With GGA-PBE, we obtain for MnRuPt$_{4}$Al$_{2}$ intermetallic (space group R$\bar{3}$m) (remark: doubtful) a density of states within about 0.2 eV of the Fermi energy of 0.807 states/eV per atom, a spin polarisation near the Fermi level of 14.51 % and a maximum spin magnetic moment on a single atom of 3.523 Bohr magnetons.